## CH3N(CH3)CH2CHCH2 adsorbed on Al-terminated θ-CuAl2(001)
rev-vdW-DF2 results
remark: this method missed its lab check
adsorption energy (negative if bound): -1.93 eV
formation energy (against CH4(g), NH3(g) and H2(g)): 3.41 eV

## EtI adsorbed on β-Si3N4(0001) with 6.0 NH2 and 6.0 NH per nm², not dissociated, surface concentration 0.67E14 cm-2
RPBE-D3//r²SCAN+rVV10 results
remark: not checked against measurements
adsorption energy (negative if bound): -0.47 eV

## BrF3 adsorbed on α-cristobalite SiO2(101) with 4.9 single silanols per nm², coverage 0.61 per nm², intact
HSE06-D3//r²SCAN+rVV10 results
remark: the same calculation in r2SCAN+rVV10 missed its lab check
adsorption energy (negative if bound): -0.83 eV

## MoO<sub>2</sub>Cl<sub>2</sub>* on bixbyite In<sub>2</sub>O<sub>3</sub>(111) fluorinated with 3.4 bridging F per nm², not dissociated, surface concentration 0.56E14 cm-2
rev-vdW-DF2//r²SCAN+rVV10 results
remark: not checked against measurements; a bond of the surface opens
adsorption energy (negative if bound): -1.35 eV

## N2 adsorbed on Mo(110)
RPBE//rev-vdW-DF2 results
remark: the same calculation in rev-vdW-DF2 missed its lab check
adsorption energy (negative if bound): -0.78 eV
formation energy (against NH3(g) and H2(g)): 0.83 eV

## CH<sub>3</sub>F on Rh(111)
optB88-vdW//rev-vdW-DF2 results
remark: the same calculation in rev-vdW-DF2 missed its lab check
adsorption energy (negative if bound): -0.30 eV
formation energy (against CH4(g), HF(g) and H2(g)): 0.77 eV

## HN(CH<sub>3</sub>)<sub>2</sub>_ad on N-term. ε-TaN(10-11)
RPBE//rev-vdW-DF2 results
remark: the same calculation in rev-vdW-DF2 missed its lab check
adsorption energy (negative if bound): -1.12 eV
formation energy (against CH4(g), NH3(g) and H2(g)): 1.07 eV

## C<sub>2</sub>H<sub>4</sub> on W(110)
RPBE//rev-vdW-DF2 results
remark: the same calculation in rev-vdW-DF2 missed its lab check
adsorption energy (negative if bound): -1.05 eV
formation energy (against CH4(g) and H2(g)): 1.37 eV

## SiH(NMe2)3 adsorbed on fluorinated monoclinic ZrO2(-111), with 18.0 F per nm², not dissociated, surface concentration 0.75E14 cm-2
r²SCAN+rVV10 results
remark: not checked against measurements; the surface is metastable, as it has a lower form
adsorption energy (negative if bound): -0.93 eV

## pyridine adsorbed on fluorinated α-Al2O3(0001), with 15.3 bridging F per nm², not dissociated, surface concentration 0.73E14 cm-2
rev-vdW-DF2//r²SCAN+rVV10 results
remark: not checked against measurements
adsorption energy (negative if bound): -0.33 eV

## CH<sub>2</sub>CO on Ru(10-11)
optB88-vdW//rev-vdW-DF2 results
remark: the same calculation in rev-vdW-DF2 missed its lab check
adsorption energy (negative if bound): -2.49 eV
formation energy (against CH4(g), H2O(g) and H2(g)): 1.29 eV

## CoCp(CO)2 adsorbed on hydroxylated monoclinic HfO2(-111), with 2.3 terminal OH and 2.3 bridging OH per nm², coverage 0.76 per nm², intact
RPBE-D3//r²SCAN+rVV10 results
remark: not checked against measurements; a bond of the surface opens
adsorption energy (negative if bound): -0.27 eV

## ZnI2 adsorbed on Cu(111)
r²SCAN+rVV10//rev-vdW-DF2 results
remark: the same calculation in rev-vdW-DF2 missed its lab check; an adsorbate has partly split; close to its periodic image, so may depend on the cell's size; some starts fell apart, so it may be short-lived
adsorption energy (negative if bound): -2.32 eV
formation energy (against Zn(s), HI(g) and H2(g)): -3.58 eV

## GaMe3 adsorbed on fluorinated β-Ga2O3(010), with 2.9 terminal F and 8.7 bridging F per nm², not dissociated, surface concentration 0.73E14 cm-2
r²SCAN+rVV10 results
remark: not checked against measurements; partly dissociated, with a bond stretched by over 18%; the surface is metastable, as it has a lower form; at best metastable, as a reacted form is lower in r2SCAN+rVV10
adsorption energy (negative if bound): -1.36 eV

## ZrCp(NMe2)3 adsorbed on bare MgO(100), not dissociated, surface concentration 0.71E14 cm-2
RPBE-D3//r²SCAN+rVV10 results
remark: not checked against measurements; a bond of the surface opens
adsorption energy (negative if bound): -1.63 eV

## BCl3 adsorbed on Si(100)-(2×1), with one F on each dimer atom, coverage 0.85 per nm², intact
ωB97M-V//r²SCAN+rVV10 results
remark: not checked against measurements; at best metastable, as a reacted form is lower in r2SCAN+rVV10
adsorption energy (negative if bound): -0.30 eV